Calculated properties

Ba2PdAuP2 [P-6m2] by DFT (LDA) (remark: doubtful: the average over energy may be far from the value at the Fermi level itself, and can even change the other way) -> density of states N(E) averaged over approximately EF ± 0.2 eV 0.225 states/eV per atom
CsLiZnF6 [P312], +1.5% shear strain between [11-20] and [1-100] by r²SCAN+SOC -> density of states N(E) averaged over approximately EF ± 0.2 eV 1.106 states/eV per atom, elastic strain energy 0.089 meV/atom, shear stress 0.128 GPa
ordered Mg1.5Zn0.5CuSi [P3m1], fixed Mg3Ir2ZnSi2 cell by DFT-HSE06 -> density of states N(E) averaged over approximately EF ± 0.2 eV 0.274 states/eV per atom
ordered Ti0.5Zr0.5S0.5Se1.5 [P3m1] by SCAN -> density of states N(E) averaged over approximately EF ± 0.2 eV 0.305 states/eV per atom
WRuSiGe3 [Amm2] by LAK -> density of states N(E) averaged over approximately EF ± 0.2 eV 0.575 states/eV per atom
SrGa2 [I41/amd] by DFT-PBEsol -> density of states N(E) averaged over approximately EF ± 0.2 eV 0.606 states/eV per atom, polarization-averaged intraband plasma energy 4.057 eV, in-plane Drude plasma frequency 4.319 eV, unscreened plasma frequency along c 3.474 eV, ρ × λ (directional average) 14.97 10⁻¹⁶ Ω m², basal-plane ρλ 12.50 10⁻¹⁶ Ω m²
ZrCu5Sb [P4/mmm] by DFT-PBEsol -> density of states N(E) averaged over approximately EF ± 0.2 eV 0.603 states/eV per atom, C11 104.0 GPa, C12 129.5 GPa, C13 98.54 GPa, C33 155.9 GPa, C44 34.93 GPa
WMoGa [I4mm], on the lattice of TaMoGa by DFT-PBEsol -> density of states N(E) averaged over approximately EF ± 0.2 eV 0.845 states/eV per atom, Fermi velocity averaged over the Fermi surface 3.475 10⁵ m/s, polarization-averaged intraband plasma energy 5.018 eV, in-plane Drude plasma frequency 4.527 eV, unscreened plasma frequency along c 5.877 eV, ρ × λ (directional average) 9.334 10⁻¹⁶ Ω m²